DFT results

1. TiSe5 [Cmcm, #63], +2.4% biaxial strain in the (010) plane, other dimensions held: r²SCAN+D3(BJ) strain energy 10.92 meV/atom, average in-plane stress (tensile positive) 2.998 GPa
2. chalcopyrite CdGeAs2 [I-42d, #122], -2.4% biaxial strain in the (100) plane: r²SCAN strain energy 8.479 meV/atom, average in-plane stress (tensile positive) -2.244 GPa